## the gas-phase dissociative ionization e⁻ + Cu(OiPr) → Cu⁺ + OiPr + 2 e⁻
CCSD(T)//ωB97X-D3(BJ) results
remark: not checked against measurements
thermodynamic threshold (T = 0 K): 10.64 eV

## gas-phase dissociative ionization e⁻ + CNMe → CH2NC⁺ + H + 2 e⁻, parent molecule: methyl isocyanide
PBE0-D3(BJ)//ωB97X-D3(BJ) results
thermodynamic threshold (T = 0 K): 13.38 eV

## electron-induced loss of a singly charged hydrogen cation from gas-phase SnH2I leaving neutral SnHI and 2 free electrons
r2SCAN-D4//ωB97X-D3(BJ) results
remark: not checked against measurements
thermodynamic threshold (T = 0 K): 15.32 eV

## gas-phase dissociative electron attachment e⁻ + GeCl2(py) → GeCl(py)⁻ + Cl, py: pyridine
r2SCAN-D4//ωB97X-D3(BJ) results
remark: not checked against measurements
thermodynamic threshold (T = 0 K): 2.95 eV

## capture of a free electron by vapor-phase CuCl(OH2) with dissociation to CuCl⁻ + H2O
ωB97M-V//ωB97X-D3(BJ) results
remark: not checked against measurements
thermodynamic threshold (T = 0 K): -0.13 eV

## electron-induced loss of a singly charged fluorine cation from gas-phase CrOF2 leaving neutral CrOF and 2 free electrons
CCSD(T)//ωB97X-D3(BJ) results
remark: not checked against measurements; some of this molecule's thresholds have a large triples correction
thermodynamic threshold (T = 0 K): 22.38 eV

## gas-phase dissociative electron attachment e⁻ + MoO2(acac) → MoO(acac)⁻ + O, acac: acetylacetonato
B2GP-PLYP-D3(BJ)//ωB97X-D3(BJ) results
remark: not checked against measurements
thermodynamic threshold (T = 0 K): 5.86 eV

## reaction VO(OH)3(g) + e⁻ → VO(OH)2(g) + OH⁻(g)
PBE0-D3(BJ)//ωB97X-D3(BJ) results
remark: not checked against measurements
thermodynamic threshold (T = 0 K): 2.33 eV

## the gas-phase ion-pair formation e⁻ + ScCl3(OH2) → ScCl2(OH2)⁺ + Cl⁻ + e⁻
B2GP-PLYP-D3(BJ)//ωB97X-D3(BJ) results
remark: not checked against measurements
thermodynamic threshold (T = 0 K): 8.01 eV

## SiBr2I⁻ formation by electron attachment to gas-phase SiHBr2I with loss of a neutral hydrogen atom
CCSD(T)//ωB97X-D3(BJ) results
remark: not checked against measurements
thermodynamic threshold (T = 0 K): 0.51 eV

## gas-phase dissociative ionization e⁻ + MoO2(OMe)2 → MoO(OMe)2 + O⁺ + 2 e⁻
PBE0-D3(BJ)//ωB97X-D3(BJ) results
remark: not checked against measurements; a ground state's spin is unsure
thermodynamic threshold (T = 0 K): 20.39 eV

## MoF⁻ formation by electron attachment to gas-phase MoF2 with loss of a neutral fluorine atom
r2SCAN-D4//ωB97X-D3(BJ) results
remark: not checked against measurements; a ground state's spin is unsure
thermodynamic threshold (T = 0 K): 4.63 eV